Computed values

Task: estimate the PBE0-1/3 result for a scandium-for-barium substitution (6-fold site) in palmierite-type Ba3P2O8 (x_Sc = 8.33%) (remark: doubtful: the cells may differ in a second way, such as a distortion that only some of them made, so their differences needn't come from the stated change).
Answer: calculated max. energy gap near E_F 4.512 eV, calculated energy gap between occupied and unoccupied states 4.197 eV and maximum site-projected spin moment 0.753 μB

Q: What does AK13 give for a germanium-for-aluminum substitution (4-fold site) in orthorhombic Al2Ca2O5 (Fmmm) (substitution level 1/8) (remark: doubtful)?
A: The calculated max. energy gap near E_F is 1.829 eV.